{"compound": "Bi2Ge2S5", "space_group": "Pnma", "system": "(301) surface", "method": "r2SCAN+rVV10", "surface energy [J/m2]": 0.33}
{"compound": "Sc2PtGe", "space_group": "P21/m", "system": "(001) surface", "method": "r2SCAN meta-GGA", "surface energy [J/m2]": 1.32}
{"compound": "Hf2AlGe3 (hafnium aluminum germanide)", "space_group": "Amm2, no. 38", "system": "(102) surface", "method": "r2SCAN meta-GGA", "surface energy [J/m2]": 1.40}
{"compound": "RbHg2In4", "space_group": "Cmmm", "system": "(010) surface", "method": "r2SCAN+rVV10", "surface energy [J/m2]": 0.52}
{"compound": "CuZnGaTe3 (copper zinc gallium telluride)", "space_group": "Cm, no. 8", "system": "(112) surface", "method": "r2SCAN meta-GGA", "surface energy [J/m2]": 0.35}
{"compound": "BiInTe2 (bismuth indium telluride)", "space_group": "R-3m, no. 166", "system": "(0001) surface", "method": "r2SCAN+rVV10", "surface energy [J/m2]": 0.35}
{"compound": "β-tin", "space_group": "I4_1/amd, no. 141", "system": "(112) surface", "expt.": "Sn (I41/amd): mean surface energy 0.68 J/m² (solid at melting point)", "method": "r2SCAN meta-GGA", "remark": "perhaps lowered by a distortion", "surface energy [J/m2]": 0.46}
{"compound": "Sr2MnZrO6 (strontium manganese zirconium oxide)", "space_group": "Fm-3m, no. 225", "system": "(100) surface", "method": "r2SCAN+U", "surface energy [J/m2]": 1.29}
{"compound": "Li2TaNbO6 (lithium tantalum niobium oxide)", "space_group": "R3, no. 146", "system": "(01-12) surface", "method": "r2SCAN meta-GGA", "surface energy [J/m2]": 0.97}
{"compound": "B2 cobalt aluminide", "space_group": "Pm-3m, no. 221", "system": "(110) surface", "method": "r2SCAN meta-GGA", "surface energy [J/m2]": 2.39}
{"compound": "YSbSe3", "space_group": "R3m, no. 160", "system": "(01-18) surface", "method": "r2SCAN meta-GGA", "surface energy [J/m2]": 0.37}
{"compound": "Na5Zr2F13 (sodium zirconium fluoride)", "space_group": "C2/m, no. 12", "system": "(20-1) surface", "method": "r2SCAN meta-GGA", "surface energy [J/m2]": 0.37}
{"compound": "Nb3O (niobium oxide)", "space_group": "R-3c, no. 167", "system": "(11-23) surface", "method": "r2SCAN meta-GGA", "surface energy [J/m2]": 1.79}
{"compound": "CuCd2GaTe4 (copper cadmium gallium telluride)", "space_group": "I-42m, no. 121", "system": "(001) surface", "method": "r2SCAN+rVV10", "surface energy [J/m2]": 0.54}
{"compound": "δ-molybdenum mononitride", "space_group": "P6_3mc, no. 186", "system": "(10-11) surface", "method": "r2SCAN meta-GGA", "surface energy [J/m2]": 2.33}
{"compound": "LiCuZrTe3", "space_group": "Pnma", "system": "(101) surface", "method": "r2SCAN meta-GGA", "surface energy [J/m2]": 0.25}